Simulation summary

An O atom (bonded to 2 Ga and 1 Zn; 3.70 Å from the defect) at an O vacancy holding one H (charge +1; as H on metal; the missing O was bonded to 2 Ga and 2 Zn; nearest metals Zn at 1.7 Å, Ga at 1.7 Å, Ga at 2.3 Å, Zn at 2.6 Å and Zn at 3.6 Å) in am-InGaZnO4 was studied in LAK on r2SCAN geometries (remark: such values missed their lab check; a learned potential made the glass), where its ¹⁷O QCC (C_Q) equals 4.45 MHz. An O-site vacancy complexed with Zr at the Si position in alpha-quartz SiO2 (charge +2, atom: Zr with 6 O at 1.89 to 2.64 Å, part of the defect) was studied in r2SCAN ΔSCF (remark: such values missed their lab check, which had only other elements), where its final-state contribution to the Zr 3d core-level shift relative to Zr on the Si site in charge state 0 equals -0.13 eV.